{"compound": "short-circuited stack of SrO-terminated SrRuO3(001) bottom electrode, tetragonal P4mm BaTiO3 (001) film and Pt(001) top electrode", "system": "17-cation-plane film with TiO2 terminations, cubic-perovskite SrRuO3 and fcc Pt matched to the film in-plane lattice, sharp interfaces, single domain, P pointing toward the bottom interface, planes counted from the top", "method": "r2SCAN+rVV10", "remark": "not checked against measurements", "density of states at the Fermi level in cation plane 13 [per eV per cation]": 0.00040, "density of states at the Fermi level in cation plane 14 [per eV per cation]": 3e-05, "density of states at the Fermi level in cation plane 15 [per eV per cation]": 0.0049, "density of states at the Fermi level in cation plane 16 [per eV per cation]": 0.0011, "density of states at the Fermi level in cation plane 17 [per eV per cation]": 0.067}